Computed values

* SnSb2S2Te2 (R3m), neutral Sb-on-Te antisite (3-fold site), 28-atom cell, from the pure elements: PET-MAD-S 1.6 (machine-learned potential) (remark: doubtful: it includes the strain energy of another functional's geometry) formation energy E_f 0.08 eV
* Mg2SiGeO6 (Cm), neutral O interstitial, 30-atom cell, from the pure elements: GGA-PBEsol (remark: doubtful: it includes the strain energy of another functional's geometry) formation energy E_f 0.75 eV
* WMoS₄ (P3̄m1, #164), neutral S-on-W antisite defect (S_W), 48-atom cell, from the pure elements: rev-vdW-DF2 (remark: doubtful: it includes the strain energy of another functional's geometry) formation energy E_f 5.93 eV
* InGaPAs (R3m), neutral In interstitial, 28-atom cell, from the pure elements: LDA (remark: doubtful) formation energy E_f 2.04 eV
* NbWS₄, neutral S monovacancy (V_S) (next to 2 Nb and 1 W) in a sheet, 36-atom cell, from the pure elements: r²SCAN (remark: doubtful: it includes the strain energy of another functional's geometry) formation energy E_f 2.70 eV
* AlGa₃As₄ (Pm3̄m, #221), neutral Ga monovacancy (V_Ga), 32-atom cell, from the pure elements: GGA-PBE formation energy E_f 1.06 eV
* HfSnGe₂Si₂N₈ (P1, #1), neutral Si monovacancy (V_Si) (site 2 of 2), 28-atom cell, from the pure elements: rSCAN (remark: doubtful: it includes the strain energy of another functional's geometry) formation energy E_f 9.23 eV
* BiSbTe₃, neutral Te monovacancy (V_Te) (next to 1 Bi and 2 Sb) in a sheet, 20-atom cell, from the pure elements: LDA (remark: doubtful: it includes the strain energy of another functional's geometry) formation energy E_f 1.39 eV
* LaB₆ (Pm3̄m, #221), neutral B interstitial (Bᵢ), 28-atom cell, La-rich: GGA-PBEsol formation energy E_f 4.74 eV
* NbSn₂S₄Se₂ (P3m1, #156), neutral S-on-Se antisite defect (S_Se) (next to 3 Nb), 36-atom cell, from the pure elements: PET-MAD-S 1.6 (machine-learned potential) (remark: doubtful: it includes the strain energy of another functional's geometry) formation energy E_f -0.32 eV
* Ge3Si3N8 (Imm2), neutral O interstitial, 28-atom cell, from the pure elements: PBE+D3(BJ) (remark: doubtful: it includes the strain energy of another functional's geometry) formation energy E_f 1.72 eV
* GeSi₅N₈ (I4̄, #82), neutral N monovacancy (V_N) (next to 1 Ge and 2 Si), 28-atom cell, from the pure elements: LDA (remark: doubtful: it includes the strain energy of another functional's geometry) formation energy E_f 4.95 eV
* MgZn₂O₃ (P2₁, #4), neutral O monovacancy (V_O) (next to 3 Mg and 1 Zn), 24-atom cell, from the pure elements: MACE-MPA-0 (machine-learned potential) formation energy E_f 5.99 eV
* hcp Cu, neutral lattice vacancy (V_Cu), 36-atom cell, from the pure elements: GGA-PBE (remark: doubtful) formation energy E_f 0.97 eV [measured: Cu (Fm-3m): vacancy formation energy = 1.28 eV (monovacancy)]
* sillimanite (Al₂SiO₅), neutral Si-on-Al antisite defect (Si_Al) (6-fold site), 32-atom cell, from the pure elements: r²SCAN formation energy E_f 5.80 eV
* GeSi₃O₈ (Cmmm, #65), neutral O monovacancy (V_O) (site 2 of 3), 24-atom cell, from the pure elements: RPBE (remark: doubtful: it includes the strain energy of another functional's geometry) formation energy E_f 4.38 eV
* Sr₃ZrTi₂O₉ (P3̄m1, #164), neutral Ti monovacancy (V_Ti), 30-atom cell, from the pure elements: MACE-MPA-0 (machine-learned potential) formation energy E_f 14.45 eV
* Hf₂CSn MAX phase, neutral Sn monovacancy (V_Sn), 32-atom cell, from the pure elements: r²SCAN formation energy E_f 2.25 eV
* InGa₃Al₂N₆ (P3m1, #156), neutral Ga monovacancy (V_Ga) (site 2 of 3), 36-atom cell, from the pure elements: GGA-PBE formation energy E_f 6.91 eV
* GeCr₂SiSe₆, neutral Ge-on-Cr antisite defect (Ge_Cr) in a sheet, 30-atom cell, from the pure elements: MACE-MPA-0 (machine-learned potential) formation energy E_f 0.88 eV
* CaMg2Bi2 (P-3m1), neutral H interstitial, 30-atom cell, from the pure elements: vdW-DF-cx (remark: doubtful: it includes the strain energy of another functional's geometry) formation energy E_f 1.08 eV
* ScGaAlN₃ (Imm2, #44), neutral Ga-on-Al antisite defect (Ga_Al), 30-atom cell, from the pure elements: revPBE (remark: doubtful: it includes the strain energy of another functional's geometry) formation energy E_f 2.29 eV
* PtCu₄ (Immm, #71), neutral Pt monovacancy (V_Pt), 35-atom cell, Cu-rich: r²SCAN (remark: doubtful: it includes the strain energy of another functional's geometry) formation energy E_f 0.96 eV
* NbSi5C6 (P3m1), neutral Si vacancy (site 5 of 5), 48-atom cell, from the pure elements: SevenNet-0 (machine-learned potential) formation energy E_f 7.21 eV